DFT results

Formula & Symmetry & Case & Functional & Remark & Result \\
\hline
strontium yttrium fluoride SrY$_{2}$F$_{8}$ & C2 & (0 0 1) surface, slab thickness = 15.4 Å & HSE06 hybrid DFT & - & ionization energy 9.48 eV \\
W-Mo compound W$_{4}$Mo$_{3}$ & C2/m & (0 0 1) surface, slab thickness = 5.2 Å & HSE06 hybrid DFT & - & theoretical band gap 0.00 eV \\
Co-Al compound Co$_{3}$Al & Fm$\bar{3}$m & Fe$_\text{Co}$ (next to 4 Al and 4 Co), sublattice concentration 1/24 & HSE06 hybrid DFT & doubtful: it includes the strain energy of another functional's geometry & substitution energy 0.13 eV \\
Zr-Pt compound Zr$_{3}$Pt$_{5}$ & P4/mmm & Ta$_\text{Zr}$ (14-fold site), sublattice concentration 1/12 & HSE06 hybrid DFT & - & density of states within about 0.4 eV of the Fermi level 0.353 states/eV per atom \\